{"formula": "orthorhombic O₆Si₂Zr", "sg": "C222", "case": "under 3 GPa", "xc": "LAK", "electron effective mass m* [mₑ]": 0.56}
{"formula": "monoclinic Gd₃LaO₆", "sg": "Pm", "xc": "r²SCAN", "remark": "doubtful", "electron effective mass m* [mₑ]": 2.12}
{"formula": "2H-Si₀.₅Ge₀.₅", "xc": "SCAN", "electron effective mass m* [mₑ]": 0.28}
{"formula": "BeHgZn2Te4", "sg": "C2", "xc": "PBEsol", "electron effective mass m* [mₑ]": 0.09}
{"formula": "Ga2PBr", "sg": "R3m", "xc": "PBE+D3(BJ)", "electron effective mass m* [mₑ]": 0.40}
{"formula": "LiCaLaHf3O9", "sg": "P3m1", "xc": "PBE", "electron effective mass m* [mₑ]": 2.04}
{"formula": "monoclinic Al₂BGaN₄", "sg": "Cm", "xc": "PBE+D3(BJ)", "electron effective mass m* [mₑ]": 0.37}
{"formula": "Ga6AlP3As4", "sg": "R3m", "xc": "RPBE", "electron effective mass m* [mₑ]": 0.20}
{"formula": "CdP2", "sg": "I4122", "xc": "WC", "electron effective mass m* [mₑ]": 0.33}
{"formula": "B-O₅Ta₂", "sg": "C2/c", "case": "+2.25% (010) biaxial strain", "xc": "optB88-vdW", "remark": "doubtful", "electron effective mass m* [mₑ]": 2.16}
{"formula": "high-temperature clinoenstatite (MgO₃Si)", "case": "+1.5% (001) biaxial strain", "xc": "PBE", "electron effective mass m* [mₑ]": 0.43}
{"formula": "monoclinic Ge₂O₆Sn", "sg": "C2", "xc": "PBEsol", "electron effective mass m* [mₑ]": 0.38}